Simulation summary

At the LDA level, AuSbTe2 (P3m1, trigonal) shows an average DOS within approximately ±0.2 eV of the Fermi level of 0.339 states/eV per atom.
At the SCAN level, Sn2Si (Imma, orthorhombic) shows an average DOS within approximately ±0.2 eV of the Fermi level of 0.068 states/eV per atom.